DFT results

formula & symmetry & theory & remark & enthalpy of mixing ΔH_mix from the R3m end members Tl₂GeCl₃I₃ and In₂GeCl₃I₃ [meV atom⁻¹] \\
\hline
rhombohedral TlInGeCl₃I₃ & R3m & revPBE & doubtful: it includes the strain energy of another functional's geometry & -0.210 \\